Crystal & System & Method & Remark & net Rh gain per ALD cycle at a substrate temperature of 200 °C [atoms/nm²] & net Rh gain per ALD cycle at a substrate temperature of 300 °C [atoms/nm²] & net Rh gain per ALD cycle at a substrate temperature of 400 °C [atoms/nm²] \\
\hline
thermal ALD of Rh on Rh(111) using Rh(CH$_{2}$CHCH$_{2}$)(CO)$_{2}$ and N$_{2}$O & doses: 10 Pa for 2 s then 100 Pa for 10 s, with 5 s purges & a mean-field microkinetic model on RPBE//rev-vdW-DF2 (worse than guessing on published processes) & this model missed its lab check; the model has no sink for the precursor's carbon, so any that stays limits growth; unlimited, CVD-like growth from an endless supply of gas, with solid C favoured & 0.59 & 65 & 370 \\